Q: What does r2SCAN + spin-orbit coupling give for CB electrons in B₆C in R3̄m, #166 (remark: The undoped crystal's own electrons and holes change the coefficient by 10 μV/K or more up to 10²⁰ per cm³ at 300 K, up to 10²⁰ at 600 K and up to 10²¹ at 900 K, and the second set's often at heavier doping and lower temperature too. Those values, of which some even have their sign reversed, hang on the overlap, and on giving electrons and holes the same relaxation time. r2SCAN can close a real gap)?
A: The Seebeck coefficient at 600 K (doping 1e+18 per cm³) is 45 μV/K, the Seebeck coefficient at 600 K (doping 1e+19 per cm³) is 44 μV/K, the Seebeck coefficient at 600 K (doping 1e+20 per cm³) is 38 μV/K and the Seebeck coefficient at 600 K (doping 1e+21 per cm³) is -26 μV/K.

Task: estimate the r2SCAN + spin-orbit coupling result for CB electrons in AgSb(SO₄)₂ in R3̄, #148.
Answer: Seebeck coefficient at 600 K (doping 1e+18 per cm³) -544 μV/K, Seebeck coefficient at 600 K (doping 1e+19 per cm³) -348 μV/K, Seebeck coefficient at 600 K (doping 1e+20 per cm³) -166 μV/K and Seebeck coefficient at 600 K (doping 1e+21 per cm³) -52 μV/K

Q: What does r2SCAN + spin-orbit coupling give for CB electrons in Na₃B₃O₄(OH)₄ in Cc, #9?
A: The Seebeck coefficient at 600 K (doping 1e+18 per cm³) is -507 μV/K, the Seebeck coefficient at 600 K (doping 1e+19 per cm³) is -311 μV/K and the Seebeck coefficient at 600 K (doping 1e+20 per cm³) is -134 μV/K.

Task: estimate the HSE06 + spin-orbit coupling result for holes in VN in I41md.
Answer: Seebeck coefficient at 600 K (doping 1e+18 per cm³) 212 μV/K, Seebeck coefficient at 600 K (doping 1e+19 per cm³) 282 μV/K, Seebeck coefficient at 600 K (doping 1e+20 per cm³) 141 μV/K and Seebeck coefficient at 600 K (doping 1e+21 per cm³) 49 μV/K

Q: What does r2SCAN + spin-orbit coupling give for CB electrons in beta-Li₃TaO₄?
A: The Seebeck coefficient at 600 K (doping 1e+18 per cm³) is -762 μV/K, the Seebeck coefficient at 600 K (doping 1e+19 per cm³) is -563 μV/K, the Seebeck coefficient at 600 K (doping 1e+20 per cm³) is -367 μV/K and the Seebeck coefficient at 600 K (doping 1e+21 per cm³) is -184 μV/K.

Q: What does r2SCAN + spin-orbit coupling give for CB electrons in CuCl-IV (remark: The undoped crystal's own electrons and holes change the coefficient by 10 μV/K or more up to 10¹⁸ per cm³ at 900 K, and the second set's often at heavier doping and lower temperature too. Those values hang on the gap, and on giving electrons and holes the same relaxation time. r2SCAN usually makes a gap too narrow. HSE06 gives these bands a gap of 2.13 eV)?
A: The Seebeck coefficient at 600 K (doping 1e+18 per cm³) is -421 μV/K, the Seebeck coefficient at 600 K (doping 1e+19 per cm³) is -230 μV/K and the Seebeck coefficient at 600 K (doping 1e+20 per cm³) is -81 μV/K.

Q: What does HSE06 + spin-orbit coupling give for positive charge carriers (holes) in As₂S₅ in C2/c, #15?
A: The Seebeck coefficient at 600 K (doping 1e+18 per cm³) is 712 μV/K, the Seebeck coefficient at 600 K (doping 1e+19 per cm³) is 514 μV/K, the Seebeck coefficient at 600 K (doping 1e+20 per cm³) is 318 μV/K and the Seebeck coefficient at 600 K (doping 1e+21 per cm³) is 139 μV/K.

Q: What does r2SCAN + spin-orbit coupling give for CB electrons in Ba₄Si₂Te₅Se₃ in P1, #1?
A: The Seebeck coefficient at 600 K (doping 1e+18 per cm³) is -618 μV/K, the Seebeck coefficient at 600 K (doping 1e+19 per cm³) is -420 μV/K, the Seebeck coefficient at 600 K (doping 1e+20 per cm³) is -227 μV/K and the Seebeck coefficient at 600 K (doping 1e+21 per cm³) is -65 μV/K.

Q: What does r2SCAN + spin-orbit coupling give for positive charge carriers (holes) in In₂TeSe₄ in I4/m, #87?
A: The Seebeck coefficient at 600 K (doping 1e+18 per cm³) is 797 μV/K, the Seebeck coefficient at 600 K (doping 1e+19 per cm³) is 599 μV/K, the Seebeck coefficient at 600 K (doping 1e+20 per cm³) is 400 μV/K and the Seebeck coefficient at 600 K (doping 1e+21 per cm³) is 202 μV/K.

Task: estimate the r2SCAN + spin-orbit coupling result for CB electrons in Ba₄VN₄ in P1̄, #2 (remark: The undoped crystal's own electrons and holes change the coefficient by 10 μV/K or more up to 10¹⁹ per cm³ at 300 K, up to 10²⁰ at 600 K and up to 10²¹ at 900 K, and the second set's often at heavier doping and lower temperature too. Those values hang on the gap, and on giving electrons and holes the same relaxation time. r2SCAN usually makes a gap too narrow. HSE06 gives these bands a gap of 0.36 eV).
Answer: Seebeck coefficient at 600 K (doping 1e+18 per cm³) -16 μV/K, Seebeck coefficient at 600 K (doping 1e+19 per cm³) -42 μV/K, Seebeck coefficient at 600 K (doping 1e+20 per cm³) -178 μV/K and Seebeck coefficient at 600 K (doping 1e+21 per cm³) -97 μV/K

Task: estimate the HSE06 + spin-orbit coupling result for positive charge carriers (holes) in IrP₂ in P2₁/c, #14.
Answer: Seebeck coefficient at 600 K (doping 1e+18 per cm³) 597 μV/K, Seebeck coefficient at 600 K (doping 1e+19 per cm³) 402 μV/K, Seebeck coefficient at 600 K (doping 1e+20 per cm³) 226 μV/K and Seebeck coefficient at 600 K (doping 1e+21 per cm³) 97 μV/K

Task: estimate the HSE06 + spin-orbit coupling result for CB electrons in barite-type BaBeF₄.
Answer: Seebeck coefficient at 600 K (doping 1e+18 per cm³) -501 μV/K, Seebeck coefficient at 600 K (doping 1e+19 per cm³) -305 μV/K and Seebeck coefficient at 600 K (doping 1e+20 per cm³) -129 μV/K